Computed values

Task: estimate the DD-PBE0 on HSE06 geometries result for Sb on Ga's site in wurtzite GaN (P63mc) (charge +1, spin 1/2, about C3v symmetry, nucleus: Ga with 4 N at 1.92 to 1.97 Å, 3.88 Å from the atom with the most spin, mean of 6 alike) (remark: the isotropic part lacks core polarization).
Answer: ⁶⁹Ga isotropic hyperfine coupling -5.25 MHz and axial hyperfine coupling constant b of ⁶⁹Ga (with A∥ = a + 2b) 0.46 MHz

Task: estimate the PBEsol on HSE06 geometries result for the Ga vacancy in monoclinic Ga2O3 (charge 0, spin 1/2, on the Ga site with 4 O at a mean 1.84 Å, about C1 symmetry, nucleus: Ga with 4 O at 1.80 to 1.99 Å, 2.76 Å from the atom with the most spin) (remark: this charge is never the stable one; the isotropic part lacks core polarization).
Answer: ⁶⁹Ga isotropic hyperfine coupling -30.2 MHz and axial hyperfine coupling constant b of ⁶⁹Ga (with A∥ = a + 2b) 1.54 MHz